BeZn3S2Se2 (space group Cmm2), biaxially strained by -0.5% in the (001) plane by r2SCAN => total (electronic + ionic) dielectric constant 8.7
AgNi4Zn5 (space group P4/mmm) by r2SCAN => density 8.991 g/cm3, nearest-neighbor distance averaged over all atoms 2.505 Å, a 2.723 Å, lattice parameter c 16.67 Å, ⟨dNN⟩ (Ag site, 8-fold coordination) 2.774 Å
RbK2InCl4 (space group P2/m) by PET-OMat-S (machine-learned potential) => bulk elastic modulus 17 GPa
Cu2Ir (space group Cmcm) by PBEsol => formation energy per atom 0.16 eV atom⁻¹
MoPt2 (space group Immm), -3% strain applied along the [010] axis by r²SCAN+SOC => N(E) within ~0.2 eV of EF 0.593 states/eV per atom, average Fermi velocity 5.017 10⁵ m/s, total energy per atom referenced to zero strain 11.57 meV atom⁻¹, σ (uniaxial, tension positive) -7.921 GPa
Sc2InN3 (space group P-3m1) by LMBJ => theoretical Eg (direct) 2.925 eV
Ti2Al (space group P63/mmc) by r2SCAN (remark: without LO-TO splitting) => highest-frequency Γ mode without LO–TO splitting 364 cm⁻¹
CoGe (space group P6/mmm) by r²SCAN-L => N(E) within ~0.2 eV of EF 0.426 states/eV per atom